Calculated properties

compound  symmetry  system  functional  result
BaSrAgSb  #216  neutral vacancy on the Ba sublattice, 32-atom cell  r²SCAN  theoretical widest gap near the Fermi level 0.445 eV; theoretical gap between filled and empty levels 0.000 eV
Ti₇Ni₆  #166  -  SevenNet-l3i5 (machine-learned potential)  formation energy -0.38 eV/atom
Cs₂LiSb  #63  -  PBEsol  volume 41.8 Å³/atom
ScHf2Si2  P4/mbm  (100) surface, 3.5 Å film  PBEsol  surface energy 2.38 J/m2
In2S5  Cc  neutral S vacancy (site 3 of 5), 28-atom cell  HISS  theoretical widest gap near the Fermi level 2.290 eV; theoretical gap between filled and empty levels 2.290 eV
YSI  #59  sheet, 1 layer  rVV10  hole mass (harmonic mean over directions) 0.452 m_e
V₃Pd₂  #139  W replacing vanadium (13-fold site), 1 in 15  PET-MAD-S 1.6 (machine-learned potential)  substitution energy 0.54 eV
IrInO₄  #14  neutral In-on-Ir antisite defect, 24-atom cell  r²SCAN  mean outward shift of the defect site's first shell of neighbours 0.150 Å; largest shift of a host atom 0.181 Å